First-principles data

Q: What does PET-OMAD-S (machine-learned potential) give for K4ZnBiAs in R3m (+1% (10-10) biaxial strain, out-of-plane dimension fixed)?
A: The lowest optical-branch frequency at the BZ center (negative for an imaginary mode) is 20.80 cm^-1.

Q: What does DFT (PBEsol) give for a 2D sheet of Sb2SeTe2 (biaxial strain ε_∥ = +2.4%)?
A: The lowest optical-branch frequency at the BZ center (negative for an imaginary mode) is 49.31 cm^-1.

Task: estimate the DFT (PBE) result for HgZnSeTe in R3m (-2% uniaxial deformation along [0001]).
Answer: lowest optical-branch frequency at the BZ center (negative for an imaginary mode) 29.50 cm^-1

Task: estimate the MACE-MPA-0+D3(BJ) (machine-learned potential) result for ordered K0.5Li0.5Se in P6_3/mmc.
Answer: lowest optical-branch frequency at the BZ center (negative for an imaginary mode) -26.61 cm^-1

Task: estimate the MACE-MPA-0 (machine-learned potential) result for Ti3V3Al2C4 in P3m1.
Answer: lowest optical-branch frequency at the BZ center (negative for an imaginary mode) 77.12 cm^-1

Q: What does SevenNet-l3i5 (machine-learned potential) give for Pb2SnTiO6 in P4mm?
A: The lowest optical-branch frequency at the BZ center (negative for an imaginary mode) is 41.44 cm^-1.

Task: estimate the PET-MAD-S 1.6 (machine-learned potential) result for a 2D sheet of BiSbTe3.
Answer: lowest optical-branch frequency at the BZ center (negative for an imaginary mode) 40.16 cm^-1

Q: What does DFT (PBE) give for ordered Cd0.5Zn0.5O in P4/mmm?
A: The lowest optical-branch frequency at the BZ center (negative for an imaginary mode) is -120.2 cm^-1.

Q: What does PET-OMat-S (machine-learned potential) give for Mg3Sb2 (magnesium antimonide) in P-3m1 (-0.8% uniaxial deformation along [0001])?
A: The lowest optical-branch frequency at the BZ center (negative for an imaginary mode) is 73.16 cm^-1.

Q: What does PET-OMat-S (machine-learned potential) give for hcp rhodium in P6_3/mmc (under 4.5 GPa pressure)?
A: The lowest optical-branch frequency at the BZ center (negative for an imaginary mode) is 137.2 cm^-1.

Q: What does SevenNet-0 (machine-learned potential) give for KSrTiBiO6 in F-43m?
A: The lowest optical-branch frequency at the BZ center (negative for an imaginary mode) is -110.1 cm^-1.

Task: estimate the MACE-MPA-0 (machine-learned potential) result for ordered Hg0.5Zn0.5Te in R3m (biaxially strained by +2.4% in the (11-20) plane).
Answer: lowest optical-branch frequency at the BZ center (negative for an imaginary mode) 32.71 cm^-1

Q: What does rigid-ion Morse (force field) give for MgZnSiO4 in Imma?
A: The lowest optical-branch frequency at the BZ center (negative for an imaginary mode) is 154.3 cm^-1.

Task: estimate the DFT (PBEsol) result for Sc2GeSiO7 in Cm (in the unit cell of Y2GeSiO7).
Answer: lowest optical-branch frequency at the BZ center (negative for an imaginary mode) 104.1 cm^-1, ε_∞ (isotropic average) 3.809 and directionally averaged long-wavelength refractive index 1.952

Q: What does PET-MAD-S 1.6 (machine-learned potential) give for ordered Hf0.5Ti0.5C in Pmmn?
A: The lowest optical-branch frequency at the BZ center (negative for an imaginary mode) is 128.8 cm^-1.

Task: estimate the DFT-LDA result for ordered Ti0.5Hf0.5Si in Pmmm.
Answer: lowest optical-branch frequency at the BZ center (negative for an imaginary mode) 69.14 cm^-1